Computed values

moly disilicide [I4/mmm, #139], F substituting for Si at the (110) stacking fault, one half-crystal displaced by 1/4[1-11] relative to the other; PBEsol on r2SCAN geometries (remark: not checked against measurements; a lower structure may be missing); segregation energy at the site closest to the fault plane (negative = bound): 0.047 eV; E_seg at the most stable site near the fault, negative for binding: -0.016 eV
elemental tantalum [Im-3m, #229], Ru substituting for Ta at the (112) coherent twin boundary, after a lateral shift from the ideal structure; PBEsol on r2SCAN geometries (remark: not checked against measurements); segregation energy at the site closest to the fault plane (negative = bound): 0.222 eV; E_seg at the most stable site near the fault, negative for binding: 0.090 eV
elemental ruthenium [P63/mmc, #194], Cd substituting for Ru at the (10-12) coherent twin boundary; r²SCAN (remark: not checked against measurements; the reference site may not be converged); E_seg at the tighter in-plane site of the fault, negative for binding: 0.141 eV; E_seg at the most stable site near the fault, negative for binding: -0.645 eV
Si [Fd-3m], interstitial Cu at the extrinsic stacking fault on (111), charge +1; PBEsol on rescaled r2SCAN geometries (VASP) (remark: not checked against measurements; the reference site may not be converged); segregation energy at the most favorable site in or next to the fault (negative if bound): -0.051 eV
InN [P63mc], Sb on In's site at the I1 stacking fault on (0001), charge 0; HSE06 on r2SCAN geometries (remark: not checked against measurements; the reference site may not be converged; the charge may not stay on the guest); segregation energy at the site closest to the fault plane (negative = bound): -0.069 eV
metallic silver [Fm-3m, #225], Ru substituting for Ag at the (111) coherent twin boundary; RPBE on r2SCAN geometries (remark: not checked against measurements); segregation energy at the site closest to the fault plane (negative = bound): 0.032 eV; E_seg at the most stable site near the fault, negative for binding: 0.016 eV
Al [Fm-3m], Cu on Al's site at the top of the slip by 1/6[11-2] on (111); r²SCAN (remark: not checked against measurements); segregation energy at the site closest to the fault plane (negative = bound): -0.007 eV; E_seg at the most stable site near the fault, negative for binding: -0.015 eV; change in fault energy per 1% of sites, estimated for a dilute random solid solution: 0.6 mJ/m²
carbon [Fd-3m, #227], Sb_C at the (111) intrinsic stacking fault, charge state +1; r2SCAN (VASP) (remark: not checked against measurements); segregation energy at the site closest to the fault plane (negative = bound): -0.799 eV
scandium trialuminide [Pm-3m, #221], Pd_Al at the (111) APB, one half-crystal displaced by 1/2[1-10] relative to the other; r2SCAN (VASP) (remark: not checked against measurements); segregation energy at the site closest to the fault plane (negative = bound): 0.230 eV; E_seg at the most stable site near the fault, negative for binding: 0.099 eV; change in the fault energy per 1% of sites (of the Al sites, estimated for a dilute random solution): 11.9 mJ/m²
titanium disilicide [Fddd, #70], W substituting for Ti at the (001) stacking fault, fault vector 1/4[110], cell axes ordered b < a < c; PBEsol on r2SCAN geometries (remark: not checked against measurements); segregation energy at the site closest to the fault plane (negative = bound): -0.089 eV
nickel monoaluminide [Pm-3m, #221], Ge_Ni at the (112) APB, one half-crystal displaced by 1/2[11-1] relative to the other; PBEsol on r2SCAN geometries (remark: not checked against measurements; may be too low, as whole planes slid); segregation energy at the site closest to the fault plane (negative = bound): -1.065 eV
Cu [Fm-3m], Se on Cu's site at the top of the slip by 1/6[11-2] on (111); RPBE on r2SCAN geometries (remark: not checked against measurements); segregation energy at the site closest to the fault plane (negative = bound): -0.154 eV
BN [F-43m], Cd on B's site at the intrinsic stacking fault on (111), charge -1; PBEsol on r2SCAN geometries (remark: not checked against measurements); dopant segregation energy at the site closest to the fault plane, taken from the side of the polar fault with the lower dopant energy, negative values meaning segregation is favored: -0.495 eV
SiC [F-43m], P on C's site at the coherent twin boundary on (111), a rotation twin, charge +1; HSE06 on r2SCAN geometries (remark: not checked against measurements); dopant segregation energy at the site closest to the fault plane, taken from the side of the polar fault with the lower dopant energy, negative values meaning segregation is favored: 0.047 eV; dopant segregation energy at the most favorable site near the fault, taken from the side of the polar fault with the lower dopant energy, negative values meaning segregation is favored: -0.034 eV
iridium [Fm-3m, #225], W_Ir at the (111) intrinsic stacking fault; RPBE on r2SCAN geometries (remark: not checked against measurements); segregation energy at the site closest to the fault plane (negative = bound): -0.244 eV
Co/Si-terminated CoSi(100) with one Si atom 3.0 Å below the surface replaced by W; r2SCAN+rVV10 on rescaled rev-vdW-DF2 geometries (remark: the same calculation in rev-vdW-DF2 missed its lab check on pure metals; the slab may have a lower magnetic state); E_segr from a like site at 4.4 Å depth to this site (negative if exothermic): -0.07 eV
zirconium [P63/mmc, #194], Ir substituting for Zr at the I2 intrinsic stacking fault on (0001); RPBE on r2SCAN geometries (remark: not checked against measurements; the reference site may not be converged; a lower structure may be missing); segregation energy at the site closest to the fault plane (negative = bound): -0.247 eV; E_seg at the most stable site near the fault, negative for binding: -0.309 eV
elemental rhodium [Fm-3m, #225], C in an interstitial site at the intrinsic (111) stacking fault; RPBE on r2SCAN geometries (remark: not checked against measurements); ΔE_seg, most favourable site in the fault, negative values favouring segregation: 0.179 eV; E_seg at the most stable site near the fault, negative for binding: 0.011 eV
molybdenum [Im-3m, #229], Y_Mo at the unstable stacking fault along the 1/2[11-1] slip path on (112); PBEsol on r2SCAN geometries (remark: not checked against measurements); segregation energy at the site closest to the fault plane (negative = bound): -0.830 eV
indium monoarsenide [F-43m, #216], C substituting for As at the (111) coherent twin boundary, rotational twin, charge state -1; r²SCAN (remark: not checked against measurements); dopant segregation energy at the site closest to the fault plane, taken from the side of the polar fault with the lower dopant energy, negative values meaning segregation is favored: 0.031 eV; dopant segregation energy at the most favorable site near the fault, taken from the side of the polar fault with the lower dopant energy, negative values meaning segregation is favored: 0.011 eV
ruthenium monoaluminide [Pm-3m, #221], tungsten replacing ruthenium at the fault corresponding to the peak of the [001](110) GSFE curve; r²SCAN (remark: not checked against measurements; this method probably overstates the magnetism; the straight path's top, though a path that relaxes sideways is lower); segregation energy at the site closest to the fault plane (negative = bound): 0.071 eV; E_seg at the most stable site near the fault, negative for binding: -0.036 eV
germanium [Fd-3m, #227], substitutional V on the Ge site at the (111) extrinsic stacking fault, charge state +1; r2SCAN (VASP) (remark: not checked against measurements; the charge may not stay on the guest); segregation energy at the site closest to the fault plane (negative = bound): -0.008 eV; E_seg at the most stable site near the fault, negative for binding: -0.024 eV
columbium [Im-3m, #229], Os substituting for Nb at the (112) coherent twin boundary, after a lateral shift from the ideal structure; RPBE on r2SCAN geometries (remark: not checked against measurements); segregation energy at the site closest to the fault plane (negative = bound): 0.224 eV; E_seg at the most stable site near the fault, negative for binding: 0.088 eV
aluminium nitride [P63mc, #186], Zr_Al at the (11-20) prismatic stacking fault, R = 1/2[1-101], q = +1; r²SCAN (remark: not checked against measurements); segregation energy at the site closest to the fault plane (negative = bound): -0.172 eV